Computed values

* amorphous InGaO_x (In/Ga = 3/1), O atom (bonded to 1 In and 2 Ga; 3.42 Å from the defect) at interstitial H (charge +1; as a hydroxyl; nearest metals In at 2.7 Å, In at 2.8 Å, In at 2.8 Å, Ga at 3.0 Å and In at 3.2 Å): DFT-r2SCAN (remark: such values missed their lab check; a learned potential made the glass; includes a lasting rearrangement of the glass) quadrupole coupling C_Q of ¹⁷O 4.68 MHz, field-gradient asymmetry η 0.38